DFT results

According to DFT-LDA, Cs2YScO4 (P-3m1) has a reciprocal of the direction-averaged inverse hole effective mass of 1.174 mₑ.

According to r2SCAN+rVV10, WCo2Ni (P4/mmm, tetragonal) (uniaxial [001] strain of +2.4%, laterally clamped) (remark: doubtful: the average over energy may be far from the value at the Fermi level itself, and can even change the other way) has an electronic density of states near the Fermi level (within about 0.2 eV) of 0.548 states/eV per atom.

At the WC level, VFeCoGa (F-43m, cubic) (uniaxial [001] strain of +0.8%) shows a net spin moment of 0.24 Bohr magnetons per atom.

At the optB86b-vdW level, MoMnAs (P4/nmm, tetragonal) shows a net spin moment of 0.00 Bohr magnetons per atom.

According to r2SCAN meta-GGA, W2Mo2Ni (P1, triclinic) ((001) biaxial strain, ε = +1.5%) has an electronic density of states near the Fermi level (within about 0.2 eV) of 0.922 states/eV per atom, an E_strained − E_unstrained of 5.520 meV atom⁻¹ and a mean biaxial stress (tension positive) of 4.145 GPa.

According to DFT (PBEsol), CuS (R3m, rhombohedral) has an electronic density of states near the Fermi level (within about 0.2 eV) of 0.773 states/eV per atom.

At the r2SCAN+D3(BJ) level, CBr3F3Si (C2/m, monoclinic) (remark: doubtful) shows a reciprocal of the direction-averaged inverse hole effective mass of 2.082 mₑ.

At the DFT-LDA level, NaTlZn2P2 (P-3m1, trigonal) shows a calculated Eg^dir of 1.119 eV.